According to harmonic transition-state theory on rev-vdW-DF2, *SiH<sub>3</sub>I → *SiH<sub>3</sub> + *I over Mo(111) (remark: this method missed its lab check on barriers; it probably has a faster way to split; no saddle, as the path falls straight to the products; a reactant or product has no intact minimum) has a log10 of the reverse rate coefficient in s⁻¹ per surface site at 300 °C, for unit coverages of the reacting species of -6.9. According to harmonic transition-state theory on rev-vdW-DF2, the elementary step RuCl₂(CO)₂* → RuCl₂(CO)* + CO* on Ru(0001) at an Cl precoverage of 5.9 nm⁻² (1.02 nm² surface supercell) (remark: this method missed its lab check on clean surfaces' barriers; an adsorbed state may be short-lived; the barrier may be too high, as the path starts above the reactants' lowest state; the saddle has no imaginary mode on a rigid slab; the barrier may be too low, as DFT didn't follow the whole path; an earlier saddle may be higher) has a log10 of the reverse rate coefficient in s⁻¹ per surface site at 300 °C, for unit coverages of the reacting species of -1.5.